Computed values

tetragonal AgCuZn2 [P4/mmm], uniaxially strained by +4.5% along [110], zero transverse strain by PBE -> mean nearest-neighbour distance 2.619 Å, shortest Zn–neighbor distance in the first coordination shell 2.565 Å, largest Zn–ligand distance in the first coordination shell 3.084 Å
monoclinic AlGaInO6Sc [Cm], (001) in-plane biaxial strain of +1.5%, no out-of-plane cell relaxation by PBE -> mean nearest-neighbour distance 1.894 Å, shortest Sc–neighbor distance in the first coordination shell 2.057 Å, largest Sc–ligand distance in the first coordination shell 2.311 Å
K2NiF4-type Ba2O4Pb by PBEsol -> mean nearest-neighbour distance 2.275 Å, cell length a 4.323 Å, unit cell dimension c 13.26 Å, mean bond length between the Pb site and its 6 nearest neighbours 2.161 Å; vs measured: a = 4.305, c = 13.273 Å (K2MgF4 type)
orthorhombic Co5PtSi3 [Amm2], with the lattice vectors of PtPd5Si3 by PBEsol -> mean nearest-neighbour distance 2.378 Å, mean first-shell distance at the Co site 2.682 Å
monoclinic ordered Ge0.125Si0.875 [Pm], with the lattice vectors of SnSi7 by PBE -> mean nearest-neighbour distance 2.419 Å, mean bond length between the Ge site and its 4 nearest neighbours 2.459 Å
monoclinic Hg6S2Se3Te [Cm], with the lattice vectors of Pb6TeS2Se3 by PBE -> mean nearest-neighbour distance 2.586 Å, mean first-shell distance at the Hg site 2.946 Å
cubic EuTe [Fm-3m], uniaxially strained by +2% along [111], zero transverse strain by PBEsol -> mean nearest-neighbour distance 3.208 Å, shortest Eu–neighbor distance in the first coordination shell 3.208 Å, largest Eu–ligand distance in the first coordination shell 3.208 Å
cubic PdPt3Sn4Ti4 [P-43m], +4.5% [110]/[001] shear strain by r²SCAN -> mean nearest-neighbour distance 2.636 Å, shortest Ti–neighbor distance in the first coordination shell 2.621 Å, largest Ti–ligand distance in the first coordination shell 2.765 Å
hexagonal NbO4W [P-6m2], (0001) in-plane biaxial strain of -3%, no out-of-plane cell relaxation by PBE+D3(BJ) -> mean nearest-neighbour distance 2.033 Å, shortest W–neighbor distance in the first coordination shell 2.035 Å, largest W–ligand distance in the first coordination shell 2.035 Å
rhombohedral GaTe [R3m], with the lattice vectors of GaSe by PBE+D3(BJ) -> mean nearest-neighbour distance 2.467 Å, mean bond length between the Te site and its 3 nearest neighbours 2.577 Å
In6PAs5 [Pm], +1.5% shear strain between [001] and [100] by r²SCAN -> mean nearest-neighbour distance 2.616 Å, shortest As–neighbor distance in the first coordination shell 2.634 Å, largest As–ligand distance in the first coordination shell 2.661 Å
orthorhombic CdO5Sn2 [Cmcm], with the lattice vectors of ZnSn2O5 by PBE -> mean nearest-neighbour distance 2.037 Å, mean bond length between the Cd site and its 6 nearest neighbours 2.262 Å
orthorhombic Ga2InN3 [Cmc2_1], uniaxially strained by -1.5% along [100], zero transverse strain by PBEsol -> mean nearest-neighbour distance 1.967 Å, shortest Ga–neighbor distance in the first coordination shell 1.924 Å, largest Ga–ligand distance in the first coordination shell 1.968 Å
GeSi3O8 [P3], -4.5% uniaxial strain along [1-100], other dimensions held by PBEsol -> mean nearest-neighbour distance 1.630 Å, shortest Ge–neighbor distance in the first coordination shell 1.727 Å, largest Ge–ligand distance in the first coordination shell 1.745 Å
monoclinic LaO3Sc [P2_1/m], with the lattice vectors of LaYO3 by PBEsol -> mean nearest-neighbour distance 2.163 Å, mean bond length between the Sc site and its 7 nearest neighbours 2.344 Å
monoclinic La2LuO6Y [Pm], with the lattice vectors of La2YScO6 by PBE -> mean nearest-neighbour distance 2.184 Å
rhombohedral N2SiZn [R3m], (10-10) in-plane biaxial strain of +3%, no out-of-plane cell relaxation by PBEsol -> mean nearest-neighbour distance 1.799 Å, shortest N–neighbor distance in the first coordination shell 1.678 Å, largest N–ligand distance in the first coordination shell 2.196 Å
CoAl2O4 [Fd-3m], on the lattice of CoNi2O4 by r²SCAN -> mean nearest-neighbour distance 1.931 Å, mean bond length between the Al site and its 6 nearest neighbours 1.925 Å
trigonal BInP2 [P3m1], uniaxially strained by +3% along [0001], zero transverse strain by r²SCAN -> mean nearest-neighbour distance 2.159 Å, shortest B–neighbor distance in the first coordination shell 1.988 Å, largest B–ligand distance in the first coordination shell 2.202 Å
orthorhombic ordered ZrSi0.5Ge0.5O4 [Pmmm], (010) in-plane biaxial strain of -1.5%, no out-of-plane cell relaxation by PBEsol -> mean nearest-neighbour distance 1.903 Å, shortest Zr–neighbor distance in the first coordination shell 1.972 Å, largest Zr–ligand distance in the first coordination shell 2.079 Å
Ga3PSb2 [I4/mmm], on the lattice of In3PSb2 by PBE -> mean nearest-neighbour distance 2.606 Å, mean bond length between the Ga site and its 6 nearest neighbours 2.994 Å
rhombohedral C2LaNb [R-3m], with the lattice vectors of YNbC2 by PBEsol -> mean nearest-neighbour distance 2.273 Å, mean bond length between the La site and its 6 nearest neighbours 2.521 Å
tetragonal CGe2Si [P-4m2], (001) in-plane biaxial strain of +2%, no out-of-plane cell relaxation by PBEsol -> mean nearest-neighbour distance 2.177 Å, shortest Si–neighbor distance in the first coordination shell 2.354 Å, largest Si–ligand distance in the first coordination shell 2.354 Å
monoclinic AsGaS2Se2 [Pm], with the lattice vectors of GaVS2Se2 by PBE+D3(BJ) -> mean nearest-neighbour distance 2.452 Å, mean bond length between the As site and its 6 nearest neighbours 2.501 Å